Computed values

Q: What does r2SCAN meta-GGA give for an O atom (bonded to 1 In and 4 Zn; 2.44 Å from the defect) at interstitial H (charge +1; as a hydroxyl; nearest metals Zn at 2.4 Å, Zn at 2.5 Å, Zn at 2.6 Å, Zn at 2.7 Å and In at 2.7 Å) in a-InZnO (In:Zn = 1:2) (remark: not checked against measurements; a learned potential made the glass; without the cell's charged background, about 0.2 eV higher per unit of positive charge; with the core hole its sign may differ)?
A: The initial-state O 1s binding-energy shift (relative to its element's mean in the defect-free film) is 0.25 eV and the initial-state O 1s binding-energy shift (relative to the same atom without the defect) is 0.12 eV.